DFT results

## amorphous HfO₂ film surface with an areal OH density of 6.7/nm², reaction Hf(NEtMe)4 → HfC12H32N4(H)* (in which the surface's O-H bond parts, with what it took from the surface in brackets; Hf(NEtMe)4 = tetrakis(ethylmethylamido)hafnium) at a full inhibitor layer of (dimethylamino)trimethylsilane (bound by SiMe3(NMe2) + H* → SiC3H9* + C2H7N; 2.5 per nm²), 1.19 nm² cell, gas at 10 Pa
transition-state theory on rev-vdW-DF2//r2SCAN+rVV10 results
remark: not checked against measurements; a product has no bond to the surface, and might desorb; an unconfirmed saddle; one patch of a glass that a learned potential made; with estimated vibrations
common logarithm of the rate coefficient for the reverse process (per second) at 250 °C: 12.3

## bare (100) face of TiN, reaction [C8H17O3P]H* + RuO4 → [C8H17O3P]RuO3(OH)* at a full inhibitor layer of octylphosphonic acid (bound by OctPO3H2 → PC8H18O3* + ½ H2; 5.0 per nm²), 1.78 nm² cell
r2SCAN+rVV10 results
remark: its electronic state is in doubt
net Bader charge of the reacting H atom at the TS: 0.66 e
net Bader charge of the reacting Ru atom at the TS: 1.84 e